Crystal & Symmetry & Case & Method & Remark & Result \\
\hline
CaIrO3-type magnesium metagermanate & - & Li substituting for Mg (Li$_{Mg}$) & r2SCAN with HSE06 band edges & further charges may be stable & unpaired electron count at charge 0 1; unpaired electron count at charge -1 0.00 \\
ThRb$_{2}$F$_{6}$ & P-62m & Th antisite on the Rb site (Th$_{Rb}$) & r2SCAN with HSE06 band edges & - & unpaired electron count at charge +3 0.00; unpaired electron count at charge +2 1; unpaired electron count at charge +1 0.00; unpaired electron count at charge 0 3 \\
6H-carborundum & - & C vacancy (V$_{C}$), 2b site (1/3, 2/3, 0.04) & r2SCAN with HSE06 band edges & - & unpaired electron count at charge +2 0.00; unpaired electron count at charge +1 1; unpaired electron count at charge 0 0.00; unpaired electron count at charge -1 1; unpaired electron count at charge -2 0.00 \\
monoclinic dysprosium(III) oxide & C2/m & N substituting for O (N$_{O}$), Wyck. 2a, frac. coords. 0 0 0 & r2SCAN with HSE06 band edges & further charges may be stable & unpaired electron count at charge +3 0.00; unpaired electron count at charge 0 1; unpaired electron count at charge -1 0.00 \\